Calculated properties

amorphous oxide with a metal composition of In:Ga:Zn = 5:1:6, 12 O atoms (those within 4 Å of the defect) at interstitial H (charge -1; as H on metal; nearest metals Zn at 1.6 Å, In at 2.0 Å, In at 3.3 Å, In at 3.3 Å and Zn at 3.4 Å) by r²SCAN (remark: not checked against measurements; a learned potential made the glass; usually not the lowest form at this charge; without the cell's charged background, about 0.2 eV higher per unit of positive charge) -> mean initial-state O 1s binding-energy shift (relative to the same atoms without the defect) 0.06 eV
gaseous IrH2Cl(PF3)3 by ωB97X-D3(BJ) -> dipole moment 3.34 D